[r²SCAN] Ce4O3S5 (space group P-43m, no. 215) (remark: doubtful: the cell and its end members may not have kept one structure): E_mix (ref. CeO2 and CeS2, both Fm-3m) = 390.3 meV per atom